Relaxed structures from a DFT study of the reaction N-H* + N-AlMe(OiPr)* → (N)2Al(OiPr)* + CH4 (later ligand exchange; following N-H* + AlMe2(OiPr) → N-AlMe(OiPr)* + CH4; the grafted Al is bonded to one N and two NH2 of the surface) on β-Si3N4(0001) with 6.0 NH2 and 6.0 NH per nm²

They can include metastable forms, forms that only their symmetry keeps from distorting, and reference structures, such as a clean host or a free molecule. Many lattices were held, and may come from another functional. Learned potentials proposed many of the starting structures, and made any amorphous part.

A slab (1 Al, 3 C, 50 H, 69 N, 1 O and 45 Si atoms), relaxed in r2SCAN+rVV10 with the first 60 atoms held:
169
Lattice="13.1581 0 0 -6.5791 11.3953 0 0 0 25" pbc="T T F"
H 10.907 0.976 6
H 6.859 1.361 6
H 1.971 1.461 6
H 4.328 4.775 6
H 0.28 5.159 6
H 8.55 5.26 6
H -2.251 8.573 6
H 6.859 8.958 6
H 1.971 9.058 6
H 4.546 1.866 6.36
H -0.657 2.727 6.36
H 9.268 3.005 6.359
H -2.033 5.664 6.36
H 5.922 6.525 6.36
H 2.69 6.803 6.359
H 4.546 9.463 6.36
H -0.657 10.323 6.36
H -3.89 10.602 6.359
N 8.772 0 7.197
Si 10.487 0.212 7.197
Si 7.731 1.378 7.197
Si 1.52 2.207 7.197
N -0.203 2.392 7.197
N 4.609 2.426 7.197
N 8.752 2.779 7.197
N 2.193 3.798 7.197
Si 3.908 4.011 7.197
Si 1.152 5.177 7.197
Si 8.099 6.006 7.197
N -1.97 6.225 7.197
N 6.376 6.19 7.197
N 2.173 6.577 7.197
N -4.386 7.597 7.197
Si -2.672 7.809 7.197
Si 7.731 8.975 7.197
Si 1.52 9.804 7.197
N -0.203 9.989 7.197
N 4.609 10.023 7.197
N -4.406 10.375 7.197
N 4.386 0 8.649
N 10.985 1.02 8.649
N 1.97 1.372 8.649
N 6.782 1.406 8.649
Si 5.059 1.591 8.649
Si -1.152 2.42 8.649
Si 9.251 3.586 8.649
N -2.193 3.798 8.649
N 4.406 4.818 8.649
N 0.203 5.205 8.649
N 8.549 5.171 8.649
Si -1.52 5.39 8.649
Si 5.427 6.218 8.649
Si 2.672 7.384 8.649
N 4.386 7.597 8.649
N -2.173 8.617 8.649
N 1.97 8.969 8.649
N 6.782 9.003 8.649
Si 5.059 9.188 8.649
Si -1.152 10.017 8.649
Si -3.908 11.183 8.649
N 8.769 0.001 10.133
Si 10.489 0.202 10.101
Si 7.731 1.385 10.106
Si 1.506 2.2 10.104
N -0.218 2.379 10.094
N 4.627 2.417 10.112
N 8.748 2.789 10.091
N 2.195 3.789 10.128
Si 3.912 3.999 10.094
Si 1.153 5.172 10.088
Si 8.091 6.006 10.102
N -1.978 6.214 10.086
N 6.364 6.199 10.091
N 2.179 6.571 10.077
N -4.382 7.598 10.137
Si -2.661 7.807 10.106
Si 7.744 8.989 10.101
Si 1.509 9.803 10.106
N -0.218 9.993 10.105
N 4.62 10.013 10.091
N -4.382 10.389 10.103
N 4.391 4.843 11.53
N 0.168 5.144 11.5
Si -1.535 5.368 11.533
Si 5.42 6.231 11.544
Si 2.641 7.369 11.544
N 1.987 8.965 11.533
N 10.979 1.008 11.551
N 1.97 1.373 11.558
N 6.798 1.412 11.573
Si 5.082 1.626 11.602
Si -1.169 2.406 11.553
Si 9.229 3.581 11.56
N 10.943 3.784 11.644
N 8.522 5.161 11.556
N -2.161 8.614 11.563
N 6.797 9.008 11.551
Si 5.075 9.192 11.553
Si -1.123 10.006 11.596
Si -3.887 11.196 11.571
N 4.415 0.018 11.716
N 4.374 7.603 11.674
N -0.165 2.397 12.936
N 8.749 2.695 12.943
N -2.025 6.243 12.915
N 6.421 6.233 12.938
N 2.071 6.504 12.875
N 4.62 10.079 12.935
N -4.401 10.321 12.949
Si 10.491 0.234 13.021
Si 7.738 1.315 13.029
Si 1.531 2.202 13.014
N 4.581 2.568 12.984
Si 3.825 4.121 12.984
Si 1.076 5.15 12.961
Si 8.122 6.001 13.015
Si -2.677 7.818 13.015
Si 7.728 8.958 13.011
N -0.089 9.944 12.978
Si 1.627 9.717 13.051
N 2.154 3.805 13.16
N 8.773 7.593 13.177
N 2.214 11.352 13.202
H 9.513 2.665 13.62
H -0.5 3.077 13.622
H -2.427 5.61 13.609
H 6.152 7.003 13.558
H 4.169 9.448 13.602
H -3.639 10.257 13.627
H 4.136 1.935 13.655
H -0.414 10.631 13.663
N 4.163 5.273 14.344
N 2.35 8.794 14.348
N 10.914 1.139 14.431
N 6.721 1.241 14.423
N 2.12 1.396 14.423
N 0.102 5.068 14.39
N 8.677 5.163 14.417
H 5.163 5.491 14.352
N -2.238 8.704 14.431
N 6.712 8.865 14.416
H 8.369 4.207 14.543
H -0.549 5.829 14.539
Al 2.74 6.986 14.476
H 6.062 9.63 14.546
H 1.839 0.433 14.554
H 11.891 1.345 14.587
H 6.064 1.996 14.563
H -1.255 8.894 14.572
H 0.66 4.911 15.222
H 3.92 4.862 15.245
H 2.495 9.394 15.155
H 10.453 0.837 15.279
H 7.186 0.985 15.283
H 2.028 1.928 15.279
H 8.616 5.69 15.278
H -2.682 8.384 15.281
H 7.219 8.665 15.27
O 2.494 6.438 16.104
H 0.909 7.675 16.593
C 1.702 7.083 17.084
H 3.044 8.773 17.274
H 0.408 5.366 17.373
C 2.565 8.024 17.912
C 1.049 6.027 17.962
H 1.821 5.418 18.442
H 3.355 7.459 18.415
H 0.436 6.487 18.743
H 1.971 8.545 18.669
